At the rev-vdW-DF2 level, the CH₃I adsorbate on a Mo/Si-terminated (110) slab of tetragonal MoSi₂ shows a d(I_ads–Mo_surf), shortest of 2.83 Å, an intra-adsorbate C–H bond length of 1.09 Å and an intra-adsorbate C–I bond length of 2.18 Å.